First-principles data

At the ωB97M-V//ωB97X-D3(BJ) level, gaseous Mo(OSi(OH)(OSiH3)2)Cl4 shows a ground-state spin multiplicity (2S+1) of 2.
At the HSE06//r2SCAN+rVV10 level, the reaction HBr(g) → HBr(surface, split or whole) on initially bare Ge(100), with buckled dimers (p(2×2)), after adsorbing 3.1 HBr per nm² (1.28 nm² cell) (remark: r2SCAN+rVV10 missed its lab check on metals) shows a mean differential reaction energy over the range from zero to this coverage of -1.96 eV and a mean ΔE_rxn from 1.6 nm⁻² up to this coverage of -1.99 eV.